Simulation summary

[optB88-vdW] rhombohedral Si2CN [R-3m, #166] (remark: doubtful: it includes the strain energy of another functional's geometry): energy of formation = 0.32 eV/atom
[DFT (PBEsol)] rhombohedral NaPt2S3 [R-3m, #166]: energy of formation = -0.64 eV/atom
[optB88-vdW] orthorhombic SbNbCl8 [Cmmm, #65]: energy of formation = -1.16 eV/atom
[DFT (PBEsol)] rhombohedral AuCrO2 [R-3m, #166] (remark: doubtful: it includes the strain energy of another functional's geometry): energy of formation = -1.34 eV/atom
[DFT (r2SCAN)] monoclinic Nb3WO8 [P2/m, #10]: energy of formation = -2.59 eV/atom
[PET-MAD-S 1.6 (machine-learned potential)] TiMo [Pmm2]: energy of formation = -0.11 eV/atom
[DFT (r2SCAN)] BaMgSe2O7 [Ama2] (remark: doubtful): energy of formation = -1.70 eV/atom
[DFT (PBEsol)] rhombohedral In5Sn [R32, #155]: energy of formation = 0.01 eV/atom